DFT results

Formula  Symmetry  Functional  Remark  Result
Cu3 Mg1  Pm-3m  r²SCAN  -  bulk modulus 112 GPa
Ir1 Si1 Zr1(210) slab  Pnma  r²SCAN  -  surface energy 2.16 J/m²
Al1 Ga2 Te3  C2/m  r2SCAN+rVV10  -  density 4.91 g/cm³; energy above competing phases 0 meV/atom; cohesive energy 3.30 eV/atom
Al1 Ge1 Mg1 Nd1 Te2  R-3m  r²SCAN  4f moments left out  magnetic moment 0.00 μB per atom